Simulation summary

DFT-r2SCAN run on orthorhombic Lu2Sc2In2O in Fmmm finished: D(E) averaged from about 0.4 eV below to about 0.4 eV above EF = 0.401 states/eV per atom
PBEsol+D3(BJ) run on monoclinic MgCdTeSe in Cc finished: calculated band gap Eg = 1.30 eV
DFT-r2SCAN run on tetragonal HfTaSi in P4/nmm, (100) surface, 11.3 Å thick finished: surface energy σ = 2.61 J/m2
DFT-r2SCAN run on monoclinic Sr2CoReO6 in P21/c, neutral Re vacancy defect (Vac_Re), 40 atoms/cell (remark: not the ground state; doubtful) finished: net spin magnetic moment per cell = 15 μB
PET-OMAD-S (machine-learned potential) run on monoclinic AgGa2Al3 in C2/m, (010) surface, 13.0 Å thick finished: surface energy σ = 0.87 J/m2
DFT-r2SCAN run on Sn3Ge3Si8 in R3m, As substituting for Ge (site 3 of 3), 1 in 9 finished: substitutional energy = 0.59 eV
DFT-PBEsol run on tetragonal RhNi2Al3 in P4/mmm, Li atom occupying a Ni lattice site (Li_Ni), substitution level 1/8 finished: D(E) averaged from about 0.4 eV below to about 0.4 eV above EF = 0.375 states/eV per atom
r²SCAN+D3(BJ)-ATM run on trigonal ScAgTe2 in P-3m1, (10-10) surface, 10.8 Å thick finished: IP = 5.26 eV
DFT (LDA) run on tetragonal Mg9GaSn2 in P4/mmm finished: D(E) averaged from about 0.4 eV below to about 0.4 eV above EF = 0.386 states/eV per atom
DFT-HSE06 run on TaVB3 in Cmcm, (001) surface, 7.6 Å film finished: calculated band gap Eg = 0.00 eV
r²SCAN+SOC run on triclinic Ca8PtIn2 in P-1, Sn atom occupying an In lattice site (Sn_In), substitution level 1/6 (remark: doubtful: it includes the strain energy of another functional's geometry) finished: substitutional energy = -0.73 eV
HISS run on rhombohedral Pt2AuCu in R-3m, (11-20) surface, 12.4 Å thick (remark: doubtful) finished: D(E) averaged from about 0.2 eV below to about 0.2 eV above EF = 0.420 states/eV per atom
DFT-PBEsol run on orthorhombic Nb2WTiO8 in Cmmm, (100) surface, 10.2 Å thick finished: D(E) averaged from about 0.2 eV below to about 0.2 eV above EF = 0.452 states/eV per atom
DFT-HSE06 run on CoPt2Ni2Si4, (11-20) film, around 8 angstroms thick, outermost cobalt swapped out for ruthenium finished: E_vac − EF = 4.92 eV
DFT-r2SCAN run on Y8C3NSe4 in R-3m, Cl substituting for Se (site 1 of 2), 1 in 8 finished: lattice parameter along the a axis = 7.463 Å, c lattice constant = 19.63 Å, mean dopant–neighbour distance over the 6 closest atoms = 2.953 Å, relative change in mean atomic volume = -0.486 %
DFT-PBEsol run on CoOsF6 in R-3, Au substituting for Co, 1 in 4 (remark: doubtful: two programs disagree under PBEsol) finished: substitutional energy = 2.56 eV
DFT-PBEsol run on tetragonal Sr8Sb5S in I-4, neutral Sr self-interstitial (Sr_i), vs. pure elements, 28 atoms/cell finished: defect formation energy = 0.09 eV
DFT-r2SCAN run on WMnFeAl in F-43m finished: lowest zone-centre optic mode frequency (negative when imaginary) = 192.1 cm^-1
SevenNet-0 (machine-learned potential) run on rhombohedral MgCdS2 in R3m finished: atomic volume = 24.7 Å^3/atom
AM05 run on orthorhombic SrAg2Al5 in Immm, Au atom occupying an Ag lattice site (Au_Ag), substitution level 1/8 (remark: doubtful: it includes the strain energy of another functional's geometry) finished: substitutional energy = -0.98 eV
DFT-HSE06 run on trigonal Cd4Hg2Se5Te in P3m1, In atom occupying a Cd lattice site (In_Cd) (site 4 of 4), substitution level 1/16 finished: calculated largest gap near EF = 0.306 eV, calculated HOMO-LUMO gap = 0.000 eV
r²SCAN+SOC run on tetragonal SrPd2GeP in I4mm, Cd atom occupying a Pd lattice site (Cd_Pd), substitution level 1/10 (remark: doubtful: it includes the strain energy of another functional's geometry) finished: substitutional energy = 0.99 eV
PET-OMat-S (machine-learned potential) run on Fe5Sn in P-3m1, (10-10) surface, 7.1 Å film finished: surface energy σ = 1.96 J/m2
DFT-HSE06 run on monoclinic Cd4Hg3S5Se2 in Cm, I atom occupying a Se lattice site (I_Se) (next to 3 Cd and 1 Hg), substitution level 1/6 finished: substitutional energy = 0.78 eV
DFT-PBEsol run on trigonal Sr2Ag6In in P-3m1 finished: lowest zone-centre optic mode frequency (negative when imaginary) = 64.08 cm^-1
DFT-r2SCAN run on monoclinic AuCu6Sn5 in Pm, neutral antisite Sn on the Cu sublattice (Sn_Cu) (next to 1 Au, 2 Cu and 5 Sn), vs. pure elements, 24 atoms/cell finished: defect formation energy = 0.65 eV
mBEEF run on K2CaSn2S4 in C2/m, neutral Ca interstitial, 27-atom cell, from the pure elements (remark: doubtful: it includes the strain energy of another functional's geometry) finished: defect formation energy = -1.51 eV
DFT-r2SCAN run on Sr2PdNi3Ge4 in C222, Al substituting for Ge (site 1 of 3), 1 in 12 finished: substitutional energy = 0.02 eV
r²SCAN+D3(BJ)-ATM run on rhombohedral CdS in R3m, neutral S vacancy defect (Vac_S) (site 5 of 5), 40-atom cell, S-rich growth conditions (remark: doubtful: it includes the strain energy of another functional's geometry) finished: defect formation energy = 3.47 eV
PBEsol+D3 run on orthorhombic CsPb2Cl5 in Immm, neutral Cl vacancy defect (Vac_Cl) (4-fold site), vs. pure elements, 32 atoms/cell (remark: doubtful: it includes the strain energy of another functional's geometry) finished: defect formation energy = 3.80 eV
DFT (LDA) run on tetragonal HfCoGe in P4/nmm, Si atom occupying a Ge lattice site (Si_Ge), substitution level 1/8 (remark: doubtful: it includes the strain energy of another functional's geometry) finished: substitutional energy = -0.52 eV
r²SCAN+D3(BJ) run on tetragonal LaYIn6 in P4/mmm, Al atom occupying an In lattice site (Al_In) (next to 8 In, 2 La and 2 Y), substitution level 1/24 finished: substitutional energy = 0.48 eV